Calculated properties

Q: What does RPBE at r²SCAN's lattice give for a substitutional O impurity at the N site paired with the F interstitial (O_N–Fᵢ) in hexagonal gallium(III) nitride (charge 0, Cs symmetry)?
A: The shortest O–Ga bond length at the defect (72-site supercell, single k-point) is 1.880 Å and the shortest F–Ga bond length at the defect (72-site supercell, single k-point) is 1.948 Å.